First-principles data

compound; symmetry; case; method; theoretical energy gap [eV]; experimental value
Mg2GeO4; Fddd; -; GGA-PBEsol; 3.10; Mg2GeO4 (spinel, Fd-3m): optical gap 5.1 eV (film, spectroscopic ellipsometry)
orthorhombic Cd2O4Sn; -; (100) plane strained biaxially by +1.2%; AK13; 1.69; -
Al2NP; No. 156; -; HSE; 0.66; -
Ag2CaSe4Sn; No. 121; -; HSE; 1.58; -